ordered Mg0.5Zn0.5Sb2 (F222), temperature: 600, bands: hse06, carriers: holes, doping: 19 by AMSET without the carriers' screening of phonons (r²SCAN's bands fitted to HSE06's, with spin-orbit coupling) -> fraction of hole scattering due to polar phonons in the pure crystal at 600 K 83 %, Fröhlich scattering rate for holes in the pristine material at 600 K 30.9 per ps, AMSET electrical conductivity at 600 K for a hole concentration of 10¹⁹ cm⁻³ 201 S/cm, AMSET thermopower at 600 K for 10¹⁹ cm⁻³ hole doping 355 uV/K
B8 magnesium telluride by AMSET without the carriers' screening of phonons (r²SCAN's bands fitted to HSE06's, with spin-orbit coupling) -> fraction of hole scattering due to polar phonons in the pure crystal at 600 K 96 %, thermoelectric power factor (PF) anisotropy ratio, best/worst axis, with hole doping optimized for the best axis (AMSET, T = 600 K) 1.5, AMSET best-axis power factor S²σ at optimal hole doping at 600 K 11.3 μW/(cm K²), AMSET electrical conductivity at 600 K for a hole concentration of 10¹⁹ cm⁻³ 16 S/cm, hole mobility at p = 10¹⁹ cm⁻³ and 600 K (AMSET) 10 cm²/Vs
Sc4C3 (I-43d) by AMSET without the carriers' screening of phonons (r²SCAN's bands fitted to HSE06's, with spin-orbit coupling) -> fraction of hole scattering due to polar phonons in the pure crystal at 600 K 97 %, thermoelectric power factor (PF) anisotropy ratio, best/worst axis, with hole doping optimized for the best axis (AMSET, T = 600 K) 1.0, AMSET best-axis power factor S²σ at optimal hole doping at 600 K 26.3 μW/(cm K²), AMSET electrical conductivity at 600 K for a hole concentration of 10¹⁹ cm⁻³ 205 S/cm, hole mobility at p = 10¹⁹ cm⁻³ and 600 K (AMSET) 128 cm²/Vs
HgZnTe2 (I-42d) by AMSET without the carriers' screening of phonons (r²SCAN's bands fitted to HSE06's, with spin-orbit coupling) -> fraction of hole scattering due to polar phonons in the pure crystal at 600 K 94 %, thermoelectric power factor (PF) anisotropy ratio, best/worst axis, with hole doping optimized for the best axis (AMSET, T = 600 K) 1.0, AMSET best-axis power factor S²σ at optimal hole doping at 600 K 12.2 μW/(cm K²), AMSET electrical conductivity at 600 K for a hole concentration of 10¹⁹ cm⁻³ 42 S/cm, hole mobility at p = 10¹⁹ cm⁻³ and 600 K (AMSET) 26 cm²/Vs